substitutional Bi on the Ni site in amorphous Ni50Zr50, site-averaged; RPBE on r2SCAN geometries (remark: not checked against measurements; a learned potential made the glass; only 2 sites gave a value); substitutional energy with respect to bulk bismuth and bulk nickel 1.11 eV
Sc_Mo in Mo(100) (site depth 1.4 Å); BEEF-vdW on rescaled rev-vdW-DF2 geometries (remark: the same calculation in rev-vdW-DF2 missed its lab check on pure metals); substitution energy of Sc for Mo relative to bulk Sc and bulk Mo 0.20 eV; ΔE_seg (this site minus the equivalent site at 4.6 Å depth) -0.15 eV
TiSi(210) slab with one Hf atom substituted at the Ti site 3.1 Å below its Si/Ti-terminated surface, axes labelled so that b < c < a; r2SCAN+rVV10 on rescaled rev-vdW-DF2 geometries (remark: the same calculation in rev-vdW-DF2 missed its lab check on pure metals); substitution energy of Hf for Ti relative to bulk Hf and bulk Ti -0.01 eV; ΔE_seg (this site minus the equivalent site at 5.1 Å depth) -0.09 eV
single Sn_Si substitution in the top atomic plane of the Si-terminated (021) surface of C49-TiSi2, axes a < c < b; RPBE on rescaled rev-vdW-DF2 geometries (remark: the same calculation in rev-vdW-DF2 missed its lab check on pure metals; the real surface would probably be partly covered by its own adatoms); substitution energy referenced to solid α-Sn and solid Si -0.23 eV; ΔE_seg (this site minus the equivalent site at 5.4 Å depth) -1.87 eV
S in place of one Ti atom 0.2 Å below the Si/Ti-terminated Ti5Si3(0001) surface, S relaxes off the site; RPBE on rescaled rev-vdW-DF2 geometries (remark: the same calculation in rev-vdW-DF2 missed its lab check on pure metals); reaction energy for substituting S for Ti, consuming H2S(g) and releasing H2(g) and Ti(s) -0.46 eV; ΔE_seg (this site minus the equivalent site at 5.1 Å depth) -1.31 eV
In in place of one Al atom 5.7 Å below the Al-terminated NiAl(100) surface; BEEF-vdW on rescaled rev-vdW-DF2 geometries (remark: the same calculation in rev-vdW-DF2 missed its lab check on pure metals; the clean slab may be magnetic); substitution energy E_sub with InH3 gas minus 3/2 H2 as the In reservoir and solid Al as the Al reservoir -0.31 eV
substitutional Zn on the W site in amorphous W36Si14N50, site-averaged; PBEsol on r2SCAN geometries (remark: not checked against measurements; a learned potential made the glass; the glass settled further at some sites); substitutional energy with respect to bulk zinc and bulk tungsten 0.24 eV
Hf in place of one Sc atom 2.6 Å below the Sc-terminated ScSi(010) surface, axes c < a < b; RPBE on rescaled rev-vdW-DF2 geometries (remark: the same calculation in rev-vdW-DF2 missed its lab check on pure metals); substitution energy of Hf for Sc relative to bulk Hf and bulk Sc 0.14 eV
Rh in place of one Pt atom 2.3 Å below the Pt(111) surface; BEEF-vdW on rescaled rev-vdW-DF2 geometries (remark: the same calculation in rev-vdW-DF2 missed its lab check on pure metals); substitution energy of Rh for Pt relative to bulk Rh and bulk Pt -0.04 eV; ΔE_seg (this site minus the equivalent site at 4.6 Å depth) 0.00 eV
(100) face of rhodium with one niobium atom incorporated substitutionally in its first atomic layer; BEEF-vdW on rescaled rev-vdW-DF2 geometries (remark: the same calculation in rev-vdW-DF2 missed its lab check on pure metals); substitution energy of Nb for Rh relative to bulk Nb and bulk Rh -1.23 eV; ΔE_seg (this site minus the equivalent site at 3.7 Å depth) 0.43 eV
substitutional Bi on the Zr site in amorphous Zr41Si11N48, site-averaged; RPBE on r2SCAN geometries (remark: not checked against measurements; a learned potential made the glass); substitutional energy with respect to bulk bismuth and bulk zirconium 4.51 eV
one H atom filling a single Pt vacancy 4.0 Å beneath the Si-terminated (011) facet of PtSi, b < a < c setting, H off-centre in the vacancy, vacancy formation included; RPBE on rescaled rev-vdW-DF2 geometries (remark: the same calculation in rev-vdW-DF2 missed its lab check on pure metals); ΔE_sub for H replacing Pt, gas-phase ½ H2 and solid Pt references 2.31 eV
substitutional Hf on the Ni site in amorphous Ni55W45, site-averaged; PBEsol on r2SCAN geometries (remark: not checked against measurements; a learned potential made the glass); substitutional energy with respect to bulk hafnium and bulk nickel 0.38 eV
substitutional B on the W site in amorphous W64B20N16, site-averaged; r2SCAN (remark: not checked against measurements; a learned potential made the glass); substitutional energy with respect to bulk boron and bulk tungsten 1.18 eV
substitutional Ta on the Ru site in amorphous Ru70Ta30, site-averaged; r2SCAN (remark: not checked against measurements; a learned potential made the glass); substitutional energy with respect to bulk tantalum and bulk ruthenium -0.05 eV
(0001) face of titanium with one scandium atom incorporated substitutionally in its first atomic layer; BEEF-vdW on rescaled rev-vdW-DF2 geometries (remark: the same calculation in rev-vdW-DF2 missed its lab check on pure metals; magnetic, but relaxed without spin); substitution energy of Sc for Ti relative to bulk Sc and bulk Ti -0.35 eV; ΔE_seg (this site minus the equivalent site at 4.5 Å depth) -0.55 eV
substitutional Y on the W site in amorphous W64B20N16, site-averaged; r2SCAN (remark: not checked against measurements; a learned potential made the glass); substitutional energy with respect to bulk yttrium and bulk tungsten 0.65 eV
substitutional V on the Ti site in amorphous Ru50Ti50, site-averaged; PBEsol on r2SCAN geometries (remark: not checked against measurements; a learned potential made the glass; only 1 site gave a value); substitutional energy with respect to bulk vanadium and bulk titanium 0.50 eV
In in place of one Al atom 2.1 Å below the Al/Ru-terminated RuAl(110) surface; BEEF-vdW on rescaled rev-vdW-DF2 geometries (remark: the same calculation in rev-vdW-DF2 missed its lab check on pure metals); substitution energy E_sub with InH3 gas minus 3/2 H2 as the In reservoir and solid Al as the Al reservoir 0.11 eV; ΔE_seg (this site minus the equivalent site at 4.2 Å depth) -0.03 eV
substitutional Si on the Ti site in amorphous Ru50Ti50, site-averaged; RPBE on r2SCAN geometries (remark: not checked against measurements; a learned potential made the glass; only 1 site gave a value); substitutional energy with respect to bulk silicon and bulk titanium -0.46 eV
CoSi2(110) slab with one Nb atom substituted at the Si site 3.8 Å below its Co/Si-terminated surface; BEEF-vdW on rescaled rev-vdW-DF2 geometries (remark: the same calculation in rev-vdW-DF2 missed its lab check on pure metals); substitution energy of Nb for Si relative to bulk Nb and bulk Si 0.49 eV
one hydrogen atom incorporated in delta-phase Ni2Si at the silicon lattice site 3.5 Å below the (100) surface terminated by nickel, b < a < c setting, H off-centre in the vacancy, vacancy formation included; RPBE on rescaled rev-vdW-DF2 geometries (remark: the same calculation in rev-vdW-DF2 missed its lab check on pure metals; the clean slab may be magnetic); ΔE_sub for H replacing Si, gas-phase ½ H2 and solid Si references 2.03 eV
Zr in place of one Ru atom 4.6 Å below the Ru(10-10) surface; BEEF-vdW on rescaled rev-vdW-DF2 geometries (remark: the same calculation in rev-vdW-DF2 missed its lab check on pure metals); substitution energy of Zr for Ru relative to bulk Zr and bulk Ru -0.48 eV